{"compound": "Li2SnO3 (lithium stannate)", "space_group": "Cmmm", "method": "SevenNet-0+D3(BJ) (machine-learned potential)", "energy of formation [eV/atom]": -2.02}